Formula	Space group	System	Theory	Remark	A_iso(²⁹Si) [MHz]	Axial spin-dipolar term b of the ²⁹Si A-tensor (A∥ = a_iso + 2b) [MHz]
silicon-I	-	(Ga_Si + Au_Si) complex, charge -1, spin 1/2, about Cs symmetry, nucleus: Si with 4 Si at 2.36 Å, 3.83 Å from the atom with the most spin, mean of 2 alike	r2SCAN on HSE06 geometries	the isotropic part lacks core polarization	-29.5	-4.20
3C-silicon carbide	-	Co_Si defect, 3C polytype, charge 0, spin 1/2, about Cs symmetry, nucleus: Si with 4 C at 1.88 to 1.90 Å, 3.08 Å from the atom with the most spin, mean of 2 alike, the higher in isotropic coupling's size of 2 such	r2SCAN on HSE06 geometries	the isotropic part lacks core polarization	-8.20	-0.54
zinc-blende SiGe	F-43m	(F_i + B_Si) complex, an ordered alloy, charge -1, spin 1/2, about C3v symmetry, nucleus: Si with 4 Ge at 2.36 to 2.40 Å, 2.36 Å from the atom with the most spin, mean of 3 alike	r2SCAN on HSE06 geometries	this charge is never the stable one; probably depends on the cell's size; the isotropic part lacks core polarization	-73.0	-2.40